Calculated properties

formula  case  functional  remark  C 1s binding energy (referenced to the vacuum level of the adsorbate-free surface, calibrated to one measured line) [eV]
dried amorphous SiO2, with strained, exposed Si and 1.4 free OH per nm²  C atom (in C3H7O; bonded to 3 H and C; one of 2 alike) of reacted iPrOH (split into C3H7O (on Si) and H (on O)), coverage 0.69 per nm²  PBEsol ΔSCF on r2SCAN+rVV10 geometries  its lab check passed, but had no case like this; one small patch, and a learned potential made the glass; the surface is metastable, as it has a lower form; other products may be lower  290.38